DFT results

We ran HSE06-D3(BJ)//r2SCAN+rVV10 with a CCSD(T) cluster correction on the etch step (*O)3SiBr + HF(g) + H2O(g) → (*O)3SiF + HBr(g) + H2O(g) (HF replacing Br, with H2O as the proton's relay) on α-cristobalite SiO2(101) with 4.9 single silanols per nm² (1.63 nm² cell) (remark: not checked against measurements) and found that its ΔE_ads of the co-adsorbed reactant pair (negative if favorable) is -1.20 eV, its reaction energy from separated reactants to separated products is -0.56 eV, its relative energy of the adsorbed product state (separated reactants = 0) is -1.18 eV and its total desorption energy of the two gaseous products is 0.62 eV.
When the etch step (*Si)SiCl3 + HF(g) + H2O(g) → *SiH + H2O(g) + SiCl3F(g) (HF breaking the last Si-Si back bond, with H2O as the proton's relay) on Si(111), with one H on each top Si atom (1.15 nm² cell) is calculated with r2SCAN+rVV10 (remark: not checked against measurements), the pre-reaction coadsorption energy of both molecules, negative when bound is -0.79 eV, the reaction energy from the separated reactants to the separated products is -1.07 eV, the reaction energy with products still adsorbed, relative to the separated reactants is -1.47 eV and the total desorption energy of both gaseous products is 0.41 eV.